DFT results

| compound | space group | case | method | result |
|---|---|---|---|---|
| Ni2Pt7 | Fmmm | - | PBEsol | bulk modulus K 270 GPa |
| CaCu2Sn2 | Cmcm | - | r2SCAN | electronic DOS in a window of about ±0.2 eV centered on the Fermi energy 0.325 states/eV per atom; ΔE relative to C2/m 38.50 meV atom⁻¹ |
| monoclinic Ag₂AuTe₂ | C2/m | (010) biaxial strain, ε = -2.4% | HSE06 | electronic DOS in a window of about ±0.2 eV centered on the Fermi energy 0.125 states/eV per atom |
| trigonal AlIn₂N₂As | P3m1 | - | r2SCAN | volume per atom 18 Å³ per atom |
| Nb2TiGeC4 | P3m1 | - | HSE06 | heat of formation 0.1 eV atom⁻¹ |
| tetragonal Co₂ZrY | P4/mmm | - | HSE06 | calculated VBM–CBM gap 0.0 eV |
| hexagonal Al₃Co₂W₃ | P6̄2m | (112̄0) biaxial strain, ε = +2.4% | r2SCAN | electronic DOS in a window of about ±0.2 eV centered on the Fermi energy 0.639 states/eV per atom; energy relative to the unstrained structure 15.71 meV atom⁻¹; half-trace of the in-plane stress tensor (compression negative) 7.476 GPa |
| orthorhombic Sn₂PbBaO₆ | Amm2 | (001) biaxial strain, ε = +0.5% | HSE06@PBE | calculated VBM–CBM gap 2.3 eV |